crystal; case; functional; remark; enthalpy at 298 K with respect to the infinitely separated reactants [kJ mol⁻¹]
encounter complex in the gas-phase addition reaction of MoOCl₃ with H₂O yielding Mo(OH)₂Cl₃; multiplicity = 2; PW6B95-D3(BJ)//ωB97X-D3(BJ); not checked against measurements; -82.2
the product complex of the gas-phase ligand exchange AlCl3 + AlH3 → AlHCl2 + AlH2Cl; singlet; PBE0-D3(BJ)//ωB97X-D3(BJ); not checked against measurements; -149.4
ligand-transfer intermediate in the gas-phase reaction TiCl₄ + AlH(CH₃)₂ → TiHCl₃ + Al(CH₃)₂Cl; on the singlet surface, new bonds made with the old ones still present; PW6B95-D3(BJ)//ωB97X-D3(BJ); not checked against measurements; -87.1
intermediate formed when HI oxidatively adds to Mo(CO)₅ in the gas phase to afford MoHI(CO)₅; on the singlet surface, new bonds made with the old ones still present; PBE0-D3(BJ)//ωB97X-D3(BJ); not checked against measurements; -67.3
post-reaction complex of the abstraction ReCl₅ + H → ReCl₄ + HCl in the gas phase; spin multiplicity 4; PW6B95-D3(BJ)//ωB97X-D3(BJ); "not checked against measurements; strong spin-orbit coupling is left out"; -194.8
the reactant complex of the gas-phase abstraction Ga(CH3)3 + Cl → Ga(CH2)(CH3)2 + HCl; doublet; PW6B95-D3(BJ)//ωB97X-D3(BJ); not checked against measurements; -170.2
product-side complex along the gas-phase abstraction path from RhF₆ + SiH₃ to RhF₅ + SiH₃F; on the triplet surface; PBE0-D3(BJ)//ωB97X-D3(BJ); not checked against measurements; -499.9
the reactant complex of the gas-phase ligand exchange NbI5 + AlCl3 → NbClI4 + AlCl2I; singlet; ωB97M-V//ωB97X-D3(BJ); not checked against measurements; -61.3
the reactant complex of the gas-phase reaction Hf(N(CH3)2)3Cp + SiH3OH → Hf(N(CH3)2)3(OSiH3) + CpH; "singlet; second reactant: a molecular model of a lone silanol, in its smallest model; surface modeled: silica"; PBE0-D3(BJ)//ωB97X-D3(BJ); not checked against measurements; -51.6
pre-reaction complex of the gas-phase ligand exchange BCl₃ + Al(C₂H₅)₃ → BCl₂CH₂CH₃ + Al(C₂H₅)₂Cl; spin singlet; ωB97M-V//ωB97X-D3(BJ); not checked against measurements; -22.6
pre-reaction complex for the gas-phase abstraction reaction RhCl₃ + SiH₃ → RhCl₂ + SiH₃Cl; multiplicity = 2; PBE0-D3(BJ)//ωB97X-D3(BJ); "not checked against measurements; a ground state's spin is unsure"; -273.2
pre-reaction complex for the gas-phase abstraction reaction InF₃ + SiCl₃ → InF₂ + SiCl₃F; multiplicity = 2; PBE0-D3(BJ)//ωB97X-D3(BJ); not checked against measurements; -38.1
ligand-transfer intermediate in the gas-phase reaction TaF₅ + Al(C₂H₅)₃ → Ta(C₂H₅)F₄ + Al(C₂H₅)₂F; on the singlet surface, new bonds made with the old ones still present; PBE0-D3(BJ)//ωB97X-D3(BJ); not checked against measurements; -106.2
reactant complex of the gas-phase oxidative addition Ru(chd)(CO)2 + HCl → RuH(chd)Cl(CO)2; "singlet; chd: 1,3-cyclohexadiene"; PW6B95-D3(BJ)//ωB97X-D3(BJ); not checked against measurements; -33.6
product adduct of MoHF₅ and SiF(NH₂)₃ resulting from the gas-phase reaction between MoF₆ and SiH(NH₂)₃; "singlet; second reactant: a molecular model of a hydride on nitride; surface modeled: silicon nitride"; PBE0-D3(BJ)//ωB97X-D3(BJ); not checked against measurements; -140.6
product complex of the vapor-phase ligand redistribution TiF₄ + Zn(C₂H₅)₂ → Ti(C₂H₅)F₃ + Zn(C₂H₅)F; spin singlet; PW6B95-D3(BJ)//ωB97X-D3(BJ); not checked against measurements; -37.2
reactant complex of the gas-phase abstraction Ni(dmap)2 + H → Ni(CH3N(CH3)CHCH(CH3)O)(dmap) + H2; "doublet; dmap: 1-dimethylamino-2-propoxide"; ωB97M-V//ωB97X-D3(BJ); not checked against measurements; -80.7
intermediate of the gas-phase ligand exchange Ni(CH2CHCH2)Cp + AlH3 → NiHCp + AlH2(CH2CHCH2); on the singlet surface, new bonds made with the old ones still present; ωB97M-V//ωB97X-D3(BJ); not checked against measurements; -89.1
reactant complex of the gas-phase abstraction Al(CH3CH(CH3)O)(CH3)2 + CH3 → Al(CH3CH(CH2)O)(CH3)2 + CH4; multiplicity = 2; r2SCAN-D4//ωB97X-D3(BJ); not checked against measurements; -29.8
reactant-side complex on the gas-phase potential energy surface for Mo(CO)₅ + Si(OH)(CH₃)(OSiH₃)₂ → MoH(OSi(CH₃)(OSiH₃)₂)(CO)₅; "singlet; second reactant: a molecular model of a silanol beside a methyl; surface modeled: a low-k organosilicate"; ωB97M-V//ωB97X-D3(BJ); not checked against measurements; -89.5
ligand-transfer intermediate in the gas-phase reaction MoF₆ + AlH₃ → MoHF₅ + AlH₂F; on the singlet surface, new bonds made with the old ones still present; ωB97M-V//ωB97X-D3(BJ); not checked against measurements; -105.5
the reactant complex of the gas-phase reaction MoO2Br2 + cyclo[NHSiH2NHSiH2] → MoO(cyclo[NSiH2NHSiH2])(OH)Br2; "singlet; second reactant: a molecular model of a silazane ring of two Si; surface modeled: silicon nitride"; PBE0-D3(BJ)//ωB97X-D3(BJ); "not checked against measurements; a structure keeps a stray imaginary mode"; -55.7
pre-reaction complex of the gas-phase ligand exchange AlCl₃ + SiH₃N(CH₃)₂ → Al(N(CH₃)₂)Cl₂ + SiH₃Cl; spin singlet; PBE0-D3(BJ)//ωB97X-D3(BJ); not checked against measurements; -155.6
product complex of the gas-phase ligand exchange BCl3 + Al(N(CH3)2)3 → BCl2N(CH3)2 + Al(N(CH3)2)2Cl; spin singlet; ωB97M-V//ωB97X-D3(BJ); not checked against measurements; -308.8
pre-reaction complex of the gas-phase ligand exchange MoF₅ + SiH₂Cl₂ → MoClF₄ + SiH₂ClF; multiplicity = 2; PBE0-D3(BJ)//ωB97X-D3(BJ); not checked against measurements; -27.8
the product complex of the gas-phase abstraction TiBr4 + SiCl3 → TiBr3 + SiBrCl3; doublet; r2SCAN-D4//ωB97X-D3(BJ); not checked against measurements; -55.8
the reactant complex of the gas-phase ligand exchange WOCl4 + Al(N(CH3)2)3 → WO(N(CH3)2)Cl3 + Al(N(CH3)2)2Cl; singlet; PW6B95-D3(BJ)//ωB97X-D3(BJ); not checked against measurements; -115.7
entrance-channel complex for gas-phase formation of BBr₂SiH₂Br from BBr₃ and SiH₂ by insertion; spin singlet; ωB97M-V//ωB97X-D3(BJ); not checked against measurements; -93.4
ligand-transfer intermediate in the gas-phase reaction Ga(CH₃)₃ + AlI₃ → Ga(CH₃)₂I + Al(CH₃)I₂; on the singlet surface, new bonds made with the old ones still present; r2SCAN-D4//ωB97X-D3(BJ); not checked against measurements; -90.2
product complex of the gas-phase ligand exchange Rh(CH2CHCH2)3 + SiH3N(CH3)2 → Rh(CH2CHCH2)2(N(CH3)2) + SiH3CH2CHCH2; spin singlet; ωB97M-V//ωB97X-D3(BJ); not checked against measurements; 83.0
reactant complex of the gas-phase ligand exchange Pt(MeCp)(CH3)3 + AlCl3 → Pt(MeCp)(CH3)2Cl + Al(CH3)Cl2; spin singlet; PW6B95-D3(BJ)//ωB97X-D3(BJ); not checked against measurements; -56.6
reactant complex of the gas-phase reaction Hf(MeCp)2(CH3)2 + HOSiH2OSiH2OH → Hf(OSiH2OSiH2OH)(MeCp)(CH3)2 + MeCpH; "singlet; path: direct proton transfer from the second OH; second reactant: a molecular model of a pair of neighbouring silanols; surface modeled: silica; MeCpH: 1-methylcyclopentadiene"; PBE0-D3(BJ)//ωB97X-D3(BJ); not checked against measurements; -34.1